Hg1 Pb1 Se3 Sn1 (Imm2) by DFT-r2SCAN → density of states within about 0.2 eV of the Fermi level 0.188 states/eV per atom